Within r2SCAN, the CaCuSb(0001) surface (P6₃/mmc) (a half-occupied layer of Ca termination above CuSb) is found to have a surface energy per unit area of 0.9 J m-2. Within r²SCAN+rVV10 with HSE06 band edges, Ge on As's site in K2GeAs2 (Ibam) is found to have a number of unpaired spins in charge state 0 of 1 and a number of unpaired spins in charge state -1 of 0.00. the Al₄Sb₃As(100) surface (P-43m) (a half-occupied layer of Sb termination above 2 Al, from the bulk band edges) was studied in r²SCAN+rVV10, where its conduction band minimum below the vacuum level equals 4.2 eV. Co₂TaSe₃ (P2₁/m) was studied in HSE06, where its computed energy band gap of an isolated layer equals 0.24 eV. A random mixed crystal of MgZnSe (Mg fraction 0.378) (F-43m) was studied in HSE06, where its computed band gap with SOC equals 2.73 eV and its computed bowing constant of the band gap equals 0.35 eV. Within r2SCAN, a pair of O_Sr and Sr_O antisite defects in rock-salt strontium oxide (charge: 0) (remark: ends as another defect, in which an exchanged atom lies far from the site that it was given) is found to have an E_f (close antisite pair) of 15.06 eV. Within HSE06, the stannite-type copper manganese tin selenide(103) surface (a half-occupied layer of Cu termination above Se and Sn, from the bulk band edges) is found to have a conduction band minimum below the vacuum level of 4.8 eV. the TmCoSn(100) surface (Pnma) (Tm termination above Co) was studied in r2SCAN, where its work function φ equals 2.7 eV.